monoclinic PbAlB$_2$O$_5$F [Cm]
functional: r2SCAN meta-GGA
magnetic moment: 0.0 μ_B/atom